Simulation summary

formula  case  theory  remark  result
vacant O site near the boundary between non-crystalline La2O3 and non-crystalline SiO2  z = 6.0 Å into a-SiO2 (z = 0 at interface 1), bonding neighbors: 2 Si  HSE06 hybrid DFT  one site in one model; this method missed its lab check  defect level (+2/0) above EV of a-La2O3 0.30 eV; Ec − E(+2/0), amorphous La2O3 4.42 eV; defect level (+2/0) above EV of a-SiO2 2.30 eV; Ec − E(+2/0), amorphous SiO2 5.18 eV
interstitial H near the interface of amorphous La2O3 on amorphous HfO2  2.6 Å into the amorphous HfO2 from interface 1, bonded to 1 O at charge +1, bonded to 1 Hf + 2 La at charge -1  TASK  one site in one model; a metastable level in HSE06; the H stays a proton, with its electrons on the stack's own atoms; not converged with the cell's size; a charge may be bound only by the small cell; the same calculation in HSE06 missed its lab check  defect level (+1/0) above EV of a-La2O3 3.90 eV